Calculated properties

According to r2SCAN, MoB2O6 (C2, no. 5) has a density of 3.19 g/cm^3, a decomposition energy (negative if stable) of 57 meV atom⁻¹ and an E_coh per atom of 6.17 eV per atom. At the r2SCAN+rVV10 level, TiMn3RuP4 (P-1, no. 2) shows a density of 6.25 g/cm^3, a decomposition energy (negative if stable) of 82 meV atom⁻¹, an E_coh per atom of 4.73 eV per atom and a N(EF) of 0.47 per eV per atom. According to r2SCAN, Ni4Pd4Ag (I4/mmm, no. 139) has a density of 10.66 g/cm^3, a decomposition energy (negative if stable) of 32 meV atom⁻¹, an E_coh per atom of 4.20 eV per atom and a N(EF) of 0.58 per eV per atom. At the r2SCAN level, Cu3GeO5 (P-1, no. 2) shows a density of 5.79 g/cm^3, a decomposition energy (negative if stable) of 50 meV atom⁻¹ and an E_coh per atom of 4.38 eV per atom. According to r2SCAN, CaV4CoInSi (Cmcm, no. 63) has a density of 5.47 g/cm^3, a decomposition energy (negative if stable) of 55 meV atom⁻¹, an E_coh per atom of 4.46 eV per atom and a N(EF) of 0.73 per eV per atom. At the r2SCAN level, InGa2AlO6 (P21/c, no. 14) shows a density of 5.67 g/cm^3, a decomposition energy (negative if stable) of 40 meV atom⁻¹ and an E_coh per atom of 5.17 eV per atom. According to r2SCAN+rVV10, Zr2SnO6 (Pbcn, no. 60) has a density of 6.02 g/cm^3, a decomposition energy (negative if stable) of 44 meV atom⁻¹ and an E_coh per atom of 6.76 eV per atom. According to r2SCAN, WC-type NbN (P-6m2, no. 187) has a density of 8.17 g/cm^3, a decomposition energy (negative if stable) of 6 meV atom⁻¹, an E_coh per atom of 6.94 eV per atom and a N(EF) of 0.08 per eV per atom. Experimentally, NbN (NaCl type, Fm-3m) has a density of 8.4 g/cm³. Experimentally, NbN (phase not stated) has a cohesive energy of 7.51 eV per atom. At the r2SCAN level, Ba4CuN3 (P21/c) shows a density of 5.42 g/cm^3, a decomposition energy (negative if stable) of 63 meV atom⁻¹ and an E_coh per atom of 3.82 eV per atom. At the r2SCAN level, GeN (Pbca, no. 61) shows a density of 5.19 g/cm^3, a decomposition energy (negative if stable) of 91 meV atom⁻¹ and an E_coh per atom of 4.39 eV per atom. According to r2SCAN, CuAl3O6 (P21/c, no. 14) has a density of 4.58 g/cm^3, a decomposition energy (negative if stable) of 28 meV atom⁻¹ and an E_coh per atom of 5.78 eV per atom. According to r2SCAN+rVV10, AgScMoO5 (Cmce, no. 64) has a density of 4.07 g/cm^3, a decomposition energy (negative if stable) of 36 meV atom⁻¹ and an E_coh per atom of 5.76 eV per atom.